{"compound": "bare Si(100), with buckled dimers (p(2×2)) versus amorphous Si2N2O with 1.7 NH2, 3.4 OH and 3.4 NH per nm²", "system": "initial uptake of AsH3 with no inhibitor, precursor at 10 Pa", "method": "transition-state theory on HSE06-D3(BJ)//r2SCAN+rVV10 (no better than guessing on published processes)", "remark": "r2SCAN+rVV10 missed its lab check on sticking probabilities; first steps on ideal surfaces, not a film's selectivity; one patch of a glass that a learned potential made; the limits are for a further step that takes 1 s or no time; the slab has a lower form; this approach missed its lab check on selectivity", "lower limit of log10 of the uptake rate on bare Si over that on Si2N2O (500 °C)": 12.4, "lower limit of log10 of the uptake rate on bare Si over that on Si2N2O (600 °C)": 9.6, "upper limit of log10 of the uptake rate on bare Si over that on Si2N2O (500 °C)": 14.6, "upper limit of log10 of the uptake rate on bare Si over that on Si2N2O (600 °C)": 14.5}